{"compound": "HfTe5", "space_group": "Cmcm", "system": "Na substituting for Hf, 1 in 6", "method": "DFT-HSE06", "calculated occupied-unoccupied gap [eV]": 0.000}
{"compound": "Hf3TiS4Se4", "space_group": "P-3m1", "system": "neutral interstitial O (O_i), 36-site supercell", "method": "DFT-r2SCAN", "calculated occupied-unoccupied gap [eV]": 0.000}
{"compound": "MgCd3Zn2O6", "space_group": "Cm", "system": "neutral interstitial H (H_i), 24-site supercell", "method": "DFT-PBEsol", "calculated occupied-unoccupied gap [eV]": 0.000}
{"compound": "thortveitite-type In2Ge2O7", "system": "C atom occupying an O lattice site (CO) (site 2 of 3), 4.76% C substitution", "method": "BEEF-vdW", "calculated occupied-unoccupied gap [eV]": 0.429}
{"compound": "NaH3O2", "space_group": "Pbca", "system": "neutral missing H atom (VH) (site 3 of 3), 48-site supercell", "method": "LC-ωPBE", "calculated occupied-unoccupied gap [eV]": 8.104, "total spin magnetic moment of the cell [μB]": 1}
{"compound": "Mo3SnS5Se3", "space_group": "P3m1", "system": "neutral missing S atom (VS) (site 4 of 5), 36-site supercell", "method": "r2SCAN+D3(BJ)", "remark": "doubtful: the cells may differ in a second way, such as a distortion that only some of them made, so their differences needn't come from the stated change", "calculated occupied-unoccupied gap [eV]": 0.090}
{"compound": "Cd5ZnSe5Te", "space_group": "Pmm2", "system": "In atom occupying a Cd lattice site (InCd) (site 5 of 5), 1 out of 10", "method": "BEEF-vdW", "calculated occupied-unoccupied gap [eV]": 0.000}
{"compound": "rock-salt YN", "space_group": "Fm-3m", "system": "Ru atom occupying an Y lattice site (RuY), 1 out of 16", "method": "DFT-PBEsol", "remark": "doubtful: the cell's symmetry or starting geometry may have kept it from a lower structure", "calculated occupied-unoccupied gap [eV]": 0.000}
{"compound": "ordered Sn0.5Ge0.5O2", "space_group": "Cmmm", "system": "Fe atom occupying a Ge lattice site (FeGe), 1 out of 8", "method": "DFT-PBEsol", "calculated occupied-unoccupied gap [eV]": 0.553}
{"compound": "SC16 GaAs", "space_group": "Pa-3", "system": "P substituting for As, 1 in 16", "method": "DFT-HSE06", "calculated occupied-unoccupied gap [eV]": 0.074}
{"compound": "Pt2AgSe3", "space_group": "P-3m1", "system": "neutral Ag on the Pt site (AgPt) (6-fold site), 36-site supercell", "method": "DFT-HSE06", "calculated occupied-unoccupied gap [eV]": 0.000}
{"compound": "TiSi2-type RuAl2", "system": "Cd atom occupying a Ru lattice site (CdRu), 1 out of 8", "method": "r2SCAN+SOC", "calculated occupied-unoccupied gap [eV]": 0.000}